Computed values

* Cd5MgHg2Te8 in Pm, No. 6: HSE06 hybrid DFT mean electron effective mass 0.08 electron masses
* Al2InPSb2 in Imm2, No. 44: optB86b-vdW (remark: doubtful) mean electron effective mass 0.09 electron masses
* SiSbSe3 in R-3, No. 148, ultrathin sheet, 1 layer: PBEsol+D3 mean electron effective mass 0.15 electron masses
* SrCF in C2/m, No. 12: vdW-DF3-opt1 mean electron effective mass 0.89 electron masses
* AgHS in Aem2, No. 39, ultrathin sheet, 2 layers: rev-vdW-DF2 mean electron effective mass 0.48 electron masses
* Na3Sr2CaSb2Bi in Amm2, No. 38: HISS mean electron effective mass 0.17 electron masses
* Y2LuScO6 in P-6m2: HSEsol+SOC mean electron effective mass 0.90 electron masses
* Pb2Si5Ge3O18 in Pm, No. 6: r2SCAN meta-GGA mean electron effective mass 0.87 electron masses
* SnZn2SeS3 in Cm, No. 8: SOGGA11 mean electron effective mass 0.28 electron masses
* TiHf2O6 in P42/mnm, No. 136: HLE17 (remark: doubtful) mean electron effective mass 2.28 electron masses
* KCsTeSe in P3m1, No. 156: HSE06 hybrid DFT mean electron effective mass 0.36 electron masses
* SnCdAt4 in P21/m, No. 11: HSE06 hybrid DFT mean electron effective mass 0.27 electron masses
* ZnKRbGe in Amm2, No. 38: r2SCAN meta-GGA mean electron effective mass 0.69 electron masses
* InSbSSe2 in P3m1, No. 156: DFT-LDA mean electron effective mass 0.18 electron masses
* CaLaPTe in R3m: r²SCAN+SOC mean electron effective mass 0.39 electron masses
* Al3PAsSb in C2221, No. 20: TASK mean electron effective mass 0.31 electron masses
* PtSn2Se6 in R-3, No. 148, ultrathin sheet, 1 layer: GLLB-SC mean electron effective mass 0.63 electron masses
* RaLi2GeSe4 in I-42m, No. 121: MS0 mean electron effective mass 0.43 electron masses
* ordered ZnSe0.2Te0.8 in I-4m2, No. 119: DFT (PBEsol) mean electron effective mass 0.08 electron masses
* Ba2PN3 in P-1, No. 2: r2SCAN meta-GGA mean electron effective mass 0.67 electron masses
* Mg4K2Cs2SbAs3 in I4mm, No. 107: r2SCAN meta-GGA mean electron effective mass 0.19 electron masses
* Cu2MgSiSe3Te in Cm, No. 8: DFT-LDA mean electron effective mass 0.09 electron masses
* Sb2SSeTe in C2/m, sheet, 1 layer: rVV10 mean electron effective mass 0.12 electron masses
* BiSrF5 in C2/c, No. 15: DFT (PBEsol) mean electron effective mass 1.30 electron masses